According to HSE06 hybrid DFT, CaTiF6 (R-3m) has a volume of 12.3 Å³ per atom.